| Crystal | Symmetry | Method | E_form [eV atom⁻¹] |
|---|---|---|---|
| TlW2SbO8 | P-1 | r²SCAN | -1.95 |
| intermetallic Sc2Tc3Rh | P63/mmc | r²SCAN | -0.47 |
| YTaIr2Sb2 | Pmm2 | r²SCAN | -0.82 |
| ReRu2GaGe4 (rhenium ruthenium gallium germanide) | P-4n2 | r²SCAN | -0.22 |